First-principles data

Task: estimate the r²SCAN+D3(BJ) result for Hf2SnSSe5 (#8).
Answer: formation energy -1.18 eV per atom

Q: What does RPA@r²SCAN give for Ni4VSi3 (#35) (remark: doubtful: it includes the strain energy of another functional's geometry)?
A: The formation energy is -0.25 eV per atom.

Task: estimate the r²SCAN+rVV10 result for AgAuAl2O4 (#5) (remark: doubtful: it includes the strain energy of another functional's geometry).
Answer: formation energy -1.88 eV per atom

Q: What does PBEsol give for In3B2As4Sb (#8)?
A: The formation energy is 0.11 eV per atom.

Task: estimate the r2SCAN result for MgAg4P2 (#136).
Answer: formation energy -0.04 eV per atom

Task: estimate the RPA@r²SCAN result for BiAsS4 (#82) (remark: doubtful: it includes the strain energy of another functional's geometry).
Answer: formation energy -0.16 eV per atom

Q: What does TM give for Zn5CuSiO8 (#71) (remark: doubtful: it includes the strain energy of another functional's geometry)?
A: The formation energy is -1.55 eV per atom.

Q: What does PBEsol give for YbSb2O4I (#123)?
A: The formation energy is -1.86 eV per atom.

Q: What does r²SCAN+rVV10 give for Ga2SeS (#160)?
A: The formation energy is -0.73 eV per atom.

Q: What does MS0 give for Ni2Te (#194)?
A: The formation energy is -0.01 eV per atom.

Task: estimate the r2SCAN result for Li3Au8 (C2/m).
Answer: formation energy -0.38 eV per atom

Q: What does r²SCAN+rVV10 give for RuPdSi4 (#166) (remark: doubtful: it includes the strain energy of another functional's geometry)?
A: The formation energy is -0.25 eV per atom.

Task: estimate the GAM result for Rb5CuAs2 (R-3m).
Answer: formation energy -0.11 eV per atom

Task: estimate the r²SCAN+rVV10 result for Sb4SSeTe4 (#160).
Answer: formation energy -0.18 eV per atom

Task: estimate the r2SCAN result for Ag2HgGeS2Te2 (#39).
Answer: formation energy -0.18 eV per atom

Task: estimate the r2SCAN result for W2Ru3Ni (#8).
Answer: formation energy 0.17 eV per atom